First-principles data

Task: estimate the r2SCAN result for Li4CoFe3O8 (#166).
Answer: largest atomic moment 3.89 μB, magnetisation 0.00 T and lead of parallel spins over the best other order -5.3 meV per magnetic atom

Task: estimate the r2SCAN+rVV10 fit to orders, mean field result for CsVH3 (#194) (transition: Néel).
Answer: mean-field Néel temperature by the fit to orders 1481 K

Task: estimate the r2SCAN result for Na3Bi5O12 (#6).
Answer: volume 13.9 Å³ per atom

Task: estimate the PBE result for Nb2Ir2GaGe (#115).
Answer: density 10.78 g/cm³, energy above competing phases 46 meV/atom, cohesive energy 6.33 eV/atom and states at Fermi level 1.01 per eV per atom

Task: estimate the r2SCAN+U+rVV10 result for CrCl2 (#71).
Answer: energy of formation -1.26 eV per atom
When CrCl2 (Pnnm) is measured, the formation enthalpy is -395 kJ/mol (298 K).

Q: What does HSE06 give for CsInCl2F2 (#123)?
A: The volume is 25.7 Å³ per atom.

Task: estimate the r2SCAN+rVV10 result for Cs2Li3I5 (#12).
Answer: volume 37.9 Å³ per atom

Q: What does r2SCAN give for KRhO3 (#221)?
A: The energy of formation is -0.97 eV per atom.

Task: estimate the r2SCAN result for La2MnAs2S (#59).
Answer: net moment 0.00 μB per atom

Q: What does r2SCAN+rVV10 give for CsBiSe2 (P21/c)?
A: The net moment is 0.00 μB per atom.

Task: estimate the PBE result for SbBO3 (#198).
Answer: energy of formation -1.85 eV per atom

Task: estimate the r2SCAN result for HfPt3 (P63/mmc).
Answer: density 19.70 g/cm³, energy above competing phases 31 meV/atom, cohesive energy 6.97 eV/atom and states at Fermi level 0.15 per eV per atom

Q: What does r2SCAN give for Fe2NiIrPt (#99)?
A: The calculated band gap is 0.00 eV.

Q: What does HSE06 give for Bi2ScO4Cl (P4/mmm)?
A: The calculated least direct gap is 2.86 eV.

Task: estimate the r2SCAN result for MgMnS2 (C2/c).
Answer: energy of formation -1.35 eV per atom

Task: estimate the r2SCAN result for Sr2AsF (#166).
Answer: volume 25.8 Å³ per atom

Q: What does r2SCAN give for TaVW2 (#216)?
A: The bulk modulus is 257 GPa.

Task: estimate the r2SCAN+U result for FeOs2O6 (#12).
Answer: energy of formation -1.31 eV per atom

Task: estimate the r2SCAN result for Ca2MgMoO6 (R3).
Answer: volume 11.6 Å³ per atom

Q: What does r2SCAN give for NaLi2AlH6 (#147)?
A: The net moment is 0.00 μB per atom.

Q: What does r2SCAN give for Li8Bi2O7 (Cm)?
A: The energy above competing phases is 39 meV/atom.

Task: estimate the r2SCAN result for Mg7Cd3Tl4 (#146).
Answer: net moment 0.00 μB per atom

Task: estimate the r2SCAN+U result for Li3Fe2O5 (#5).
Answer: volume 8.7 Å³ per atom

Q: What does PBE give for NaZnH3 (#221)?
A: The net moment is 0.00 μB per atom.